{"compound": "Ba₃NbAs₃O", "space_group": "Pnma, no. 62", "method": "r²SCAN+rVV10", "incompressibility [GPa]": 42}
{"compound": "La2MgIrO6", "space_group": "P21/c", "method": "r²SCAN", "incompressibility [GPa]": 159}
{"compound": "Y₂SnSe₄", "space_group": "C2/m, no. 12", "method": "r²SCAN+rVV10", "incompressibility [GPa]": 46}
{"compound": "Ba2Pt6SnB", "space_group": "R-3m", "method": "r²SCAN", "incompressibility [GPa]": 116}
{"compound": "Y₈GaP₃Se₄", "space_group": "R3̄m, no. 166", "method": "r²SCAN", "incompressibility [GPa]": 79}
{"compound": "Ba₂MgIrO₆", "space_group": "Fm3̄m, no. 225", "method": "r²SCAN", "incompressibility [GPa]": 134}
{"compound": "Ca₂Pt₂O₇", "space_group": "Fd3̄m, no. 227", "method": "r²SCAN", "incompressibility [GPa]": 163}
{"compound": "Sc₅TaIr₆", "space_group": "Immm, no. 71", "method": "r²SCAN", "incompressibility [GPa]": 189}